Q: What does PBEsol ΔSCF on r²SCAN+rVV10 geometries give for a Cl atom (bonded to Al) of intact adsorbed AlCl3 on bare β-Si3N4(0001) (coverage 0.67 per nm²) (remark: its lab check passed, but had no case like this; the surface is metastable, as it has a lower form; at best metastable, as a reacted form is lower)?
A: The Cl 2p3/2 XPS binding energy referred to the vacuum level of the surface before adsorption and calibrated to a single measured peak is 205.45 eV.

Q: What does DFT (LDA) give for P42/nmc-phase HfO₂ with 6.25% La and 6.25% Sc cation substitution, compensated by vacancies on 3.12% of the O sites (zero stress, one Hf₂₈La₂Sc₂O₆₂ special quasirandom structure (SQS)) (remark: not checked against measurements; the tetragonal cell is distorted, and is tetragonal only on average)?
A: The min(apc, bpc, cpc) is 5.037 Å, the length of the middle pseudocubic axis is 5.046 Å and the largest of the three pseudocubic cell lengths is 5.105 Å.

Q: What does HSE06-D3(BJ)//r²SCAN+rVV10 give for the reaction O-H* + MoO2Cl2 → O-MoO2Cl* + HCl at a full inhibitor layer of aniline (bound by aniline + OH* → C6H6N* + H2O; 2.7 per nm²), less one molecule per cell, on amorphous TiO₂ surface with an OH density of 4.1 nm⁻² (A = 1.46 nm² per cell) (remark: not checked against measurements; one patch of a glass that a learned potential made)?
A: The ETS − E(separated reactants) is -0.65 eV, the activation barrier from the adsorbed state is 0.91 eV, the shift of the transition-state energy by the inhibitor, inhibited less uninhibited surface, each at its best site is 0.42 eV, the reaction energy to the adsorbed products, relative to the separated reactants is -1.27 eV and the energy of the separated products relative to the separated reactants is -0.77 eV.

Q: What does r²SCAN+rVV10 give for the reaction Hf(NEtMe)4 → Hf(NEtMe)3* + NEtMe* (Hf(NEtMe)4 = tetrakis(ethylmethylamido)hafnium) on clean, unfunctionalized surface of amorphous HfO₂ (A = 1.19 nm² per cell) (remark: crowded by its periodic images; one patch of a glass that a learned potential made)?
A: The dTS(Hf–O) of the bond formed in the reaction is 2.03 Å, the dTS(N–Hf) of the bond formed in the reaction is 2.20 Å, the dTS(Hf–N) of the bond cleaved in the reaction is 2.92 Å, the lower bound for the imaginary normal-mode frequency of the first-order saddle point is 63 cm-1 and the zero-point correction to the activation energy measured from the separated reactants is 0.11 eV.

Q: What does rev-vdW-DF2 give for Ru(PF₃)₃* on Al-terminated RuAl(100) (remark: some starts fell apart, so it may be short-lived)?
A: The shortest adsorbate-to-substrate Ru–Al bond distance is 2.70 Å, the shortest adsorbate-to-substrate P–Al bond distance is 2.96 Å, the longest Ru-P bond length in the adsorbate is 2.21 Å and the longest F-P bond length in the adsorbate is 1.61 Å.

Q: What does rev-vdW-DF2 on r²SCAN+rVV10 geometries give for isolated Cr atom on defective free-standing ML 1T-HfS₂ (one V_S, upper S sublayer) (remark: not checked against measurements; assumes that the spin changes freely)?
A: The top-to-bottom penetration barrier (Eb) from the as-landed adsorbed state is 1.86 eV and the activation energy for passing through the sheet from below, starting from the landing site is 1.86 eV.

Q: What does B2GP-PLYP-D3(BJ)//ωB97X-D3(BJ) give for the gas-phase dissociative ionization e⁻ + SnCl2(SMe2) → SnCl(SMe2)⁺ + Cl + 2 e⁻ (remark: not checked against measurements)?
A: The thermodynamic threshold energy at 0 K is 10.15 eV.

Q: What does DFT-HSE06 give for a vacant indium site complexed with tin substituting for indium in monoclinic InGaZnO₄ in P2/m, No. 10 (ordered cation sublattice, most stable configuration taken separately for each charge state) (remark: not checked against measurements)?
A: The ΔV_rel (q = -2, EF = EV) is -1.4 Å^3, the relaxation volume (charge state -2, electron reservoir at the CBM) is -8.8 Å^3, the strain derivative of the defect formation energy, dE_f/dε, for biaxial tension in the (001) plane, q = -2, EF at the VBM is 15 meV/% and the strain sensitivity of the charged-state formation energy at the VBM, q = -2, uniaxial tensile stress along [100], signed per unit tensile strain is 10 meV/%.

Task: estimate the rev-vdW-DF2//r²SCAN+rVV10 result for the reaction [O]* + Mo(NMe2)4 → NMe2* + [O]Mo(NMe2)3 (Mo(NMe2)4 = tetrakis(dimethylamido)molybdenum) at a full inhibitor layer of acetic acid (bound by AcOH → C2H3O* + O* + ½ H2; 3.9 per nm²) on bare Mo(110) (1.54 nm² cell) (remark: not checked against measurements; from a constrained structure, not a true saddle; the true top may be higher).
Answer: ETS − E(separated reactants) 0.74 eV

Q: What does r²SCAN+rVV10 give for the reaction HCl(g) → HCl(surface, split or whole) on 7.4 HCl per nm² adsorbed on hydroxylated wurtzite ZnO(0001) with 5.6 bridging OH per nm² (surface area of 1.08 nm² per cell) (remark: not checked against measurements; a rebuilt layer, which a real surface needn't reach; the polar slab has an unscreened field)?
A: The integral reaction energy at this coverage, averaged from zero coverage is -1.66 eV and the mean reaction energy between 5.6 nm⁻² and this coverage is -0.53 eV.

Task: estimate the HISS result for a Si dangling bond (backed by three Si, a centre of the Pb family) with P in place of the Si near the interface of Si₄O₅N₂/Si(001) (0.9 angstroms inside the silicon from interface 1) (remark: one site in one model; shallow levels aren't counted).
Answer: most stable charge state over the full Si bandgap 0.00 e

Task: estimate the transition-state theory on r²SCAN+rVV10 (no better than guessing on published processes) result for the initial uptake of MoOCl4 with no inhibitor on bare W(110) as against amorphous SiO₂ with 4.1 × 10¹⁴ OH/cm² (partial pressure of the precursor: 10 Pa) (remark: this method missed its lab check on sticking probabilities; first steps on ideal surfaces, not a film's selectivity; one patch of a glass that a learned potential made; the slab has a lower form; this approach missed its lab check on selectivity; uptake on W(110) may be too high).
Answer: log10 of the uptake rate ratio of W(110) to SiO₂ at 250 °C 1.2, log10 of the uptake rate ratio of W(110) to SiO₂ at 400 °C 1.8 and log10 of the uptake rate ratio of W(110) to SiO₂ at 550 °C 2.3

Q: What does PBEsol ΔSCF on r²SCAN+rVV10 geometries give for an O atom (in C4H10AlO4; bonded to 2 O) of the adsorbed product of the step O-AlMe(OiPr)* + O3 → O-AlMe(OCMe2-OOOH)* (earlier: AlMe2(OiPr) monomer binds at O-H and loses Me as CH4) on α-cristobalite SiO2(101) with 4.9 single silanols per nm² (coverage 0.61 per nm²) (remark: its lab check passed, but had no case like this; the product may have lower forms; less sure, as electrons probably drifted into a level that the hole pulls down)?
A: The O 1s XPS binding energy referred to the vacuum level of the surface before adsorption and calibrated to a single measured peak is 540.32 eV and the O 1s relative binding energy (substrate line set to zero) is 2.37 eV.

Task: estimate the r²SCAN+rVV10//PBE0-D3(BJ) result for the gas-phase reaction AlH(CH3)Br → AlH(CH3) + Br (remark: not checked against measurements).
Answer: 298 K enthalpy of reaction 433.8 kJ mol⁻¹

Task: estimate the HSE06 (partly with r²SCAN force constants) + T-matrix and Boltzmann transport result for Ge on Al's site in wurtzite AlN in P63mc (charge +1, no free-carrier scattering, 1e20 defects/cm³) (remark: the same calculation in r2SCAN missed its lab check on dopants that give free carriers; the defect's scattering is probably a little low).
Answer: avg. phonon-defect relaxation rate 1/τ_def (f = 2 THz) 0.40 ns⁻¹, avg. phonon-defect relaxation rate 1/τ_def (f = 3 THz) 2.5 ns⁻¹, avg. phonon-defect relaxation rate 1/τ_def (f = 4 THz) 11 ns⁻¹, avg. phonon-defect relaxation rate 1/τ_def (f = 6 THz) 130 ns⁻¹, avg. phonon-defect relaxation rate 1/τ_def (f = 8 THz) 64 ns⁻¹ and avg. phonon-defect relaxation rate 1/τ_def (f = 12 THz) 48 ns⁻¹

Q: What does r²SCAN+rVV10 give for silicon substituting for oxygen in α-SnO in P4/nmm, No. 129?
A: The Q_Bader(Si), q = 0 is 0.28 e.

Q: What does ωB97M-V/SMD//B3LYP-D4 with no outer waters give for the triply charged cation [Co(C₃H₄N₂)(H₂O)₅]³⁺ in water (octahedral, quintet, ligand bound by 1 ring N, protonated at ring N; ligand, in any protonation state: imidazole) (remark: a ligand is largely a radical, so the oxidation state is only formal; a species may have a lower form)?
A: The E_HOMO is -10.788 eV, the energy of the lowest unoccupied molecular orbital (which may be diffuse) is -3.557 eV, the continuum solvation free energy ΔG_solv is -1708.2 kJ mol⁻¹ and the molecular dipole moment referenced to the center of mass is 6.52 D.

Q: What does scalar-relativistic r²SCAN give for the C + Pd system (two neutral atoms in free space) (pair energy minus the sum of the isolated-atom energies, lowest state found) (remark: not checked against measurements)?
A: The pair interaction energy at an interatomic distance of 1 Å is 29.03 eV, the pair interaction energy at an interatomic distance of 1.1 Å is 14.78 eV, the pair interaction energy at an interatomic distance of 1.2 Å is 6.423 eV, the pair interaction energy at an interatomic distance of 1.3 Å is 1.494 eV, the pair interaction energy at an interatomic distance of 1.4 Å is -1.347 eV and the pair interaction energy at an interatomic distance of 1.5 Å is -2.879 eV.

Task: estimate the DFT-PBEsol result for antipolar orthorhombic Pbca Hf₀.₅Zr₀.₅O₂ with a calcium cation fraction of 6.25% and a compensating oxygen-vacancy concentration of 3.12% of O sites (zero stress, one Hf₁₅Zr₁₅Ca₂O₆₂ special quasirandom structure (SQS)) (remark: not checked against measurements).
Answer: energy difference from the polar Pca2_1 phase, E − E(Pca2_1) -14.8 meV per formula unit

Task: estimate the HSE06 on r²SCAN geometries result for a Zn atom (bonded to 4 O; 2.39 Å from the defect) at interstitial H (charge -1; as a hydroxyl; nearest metals Zn at 2.4 Å, Zn at 2.4 Å, In at 2.5 Å, In at 2.6 Å and Zn at 3.4 Å) in non-crystalline In-Zn oxide of metal composition In:Zn = 1:3 (remark: such values missed their lab check; a learned potential made the glass; it may ionize in a larger cell; metals trap two of the electrons, and in HSE06 such forms are almost never as stable as charge +1).
Answer: ⁶⁷Zn C_Q 11.1 MHz

Q: What does RPBE on rescaled r²SCAN geometries give for a free-standing 0.46 nm diameter [100] nanowire of Al3Ti in I4/mmm (D022 structure, 4 atoms per repeat, as Al3Ti) (remark: not checked against measurements)?
A: The energy ΔE above the bulk crystalline phase (T = 0 K) is 1.583 eV per atom and the effective surface energy γ_eff at 0 K (excess energy per nominal area) is 1.80 J/m².

Task: estimate the harmonic transition-state theory on rev-vdW-DF2 result for the reaction Al(CH3CH(CH2)CH3)Cl* → Al(CH3CH(CH2)CH3)* + Cl* on Al-terminated θ-CuAl2(001) (remark: this method missed its lab check on barriers).
Answer: log10 of the forward rate coefficient in s⁻¹ at 200 °C 8.5, log10 of the forward rate coefficient in s⁻¹ at 300 °C 9.3, log10 of the forward rate coefficient in s⁻¹ at 400 °C 9.8 and log₁₀(k_−1/s⁻¹), reverse step, per site with θ = 1 for each reacting adsorbate, T = 300 °C 10.9

Q: What does scalar-relativistic r²SCAN give for the Cs–Cs pair (neutral atoms, isolated) (lowest electronic state found, interaction energy divided by the bare nuclear Coulomb repulsion) (remark: not checked against measurements)?
A: The Coulomb screening factor for atoms 0.35 Å apart is 0.0855, the Coulomb screening factor for atoms 0.4 Å apart is 0.0677, the Coulomb screening factor for atoms 0.45 Å apart is 0.0545, the Coulomb screening factor for atoms 0.5 Å apart is 0.0441, the Coulomb screening factor for atoms 0.6 Å apart is 0.0291 and the Coulomb screening factor for atoms 0.7 Å apart is 0.0208.

Q: What does PBEsol + Boltzmann transport with a constant mean free path give for tetragonal BaMgSi in P4/nmm, No. 129 (cell and coordinates from the r²SCAN meta-GGA) (remark: not checked against measurements)?
A: The Δρ⊥/ρ0 (orbital, averaged over three axes, Bλ = 100 T·nm) is 3.2 %, the Δρ⊥/ρ0 (orbital, averaged over three axes, Bλ = 1000 T·nm) is 86 %, the relative resistivity change from orbital motion in a longitudinal magnetic field, averaged over three axes at Bℓ = 100 T nm is 1.1 % and the relative resistivity change from orbital motion in a longitudinal magnetic field, averaged over three axes at Bℓ = 1000 T nm is 13 %.